Computed values

Formula & System & Functional & Remark & CBM weight on layer 2 from the bottom [%] & CBM weight on layer 3 from the bottom [%] \\
\hline
stack of MoS2, WS2 and WS2 (bottom to top) in AbA BaB CbC stacking & sites lettered from the bottom, anions in capitals, strained to a common lattice & HSE06 on r²SCAN+rVV10 geometries & not checked against measurements & 0.00 & 0.00 \\
a stack of α-In2Se3-type In2S3 (fourfold side down), α-In2Se3-type In2S3 (fourfold side up) and α-In2Se3-type In2S3 (fourfold side up) (bottom to top) in AbBcA BaCcB CbAaC stacking & sites lettered from the bottom, anions in capitals & r²SCAN+rVV10 & not checked against measurements; rough, as the gap is nearly or fully closed & 5 & 94 \\
WSe$_{2}$/MoSe$_{2}$/WSe$_{2}$ trilayer with AbA CaC AbA stacking & sites lettered from the bottom, anions in capitals, strained to a common lattice & rev-vdW-DF2 with spin-orbit coupling & not checked against measurements & 65 & 17 \\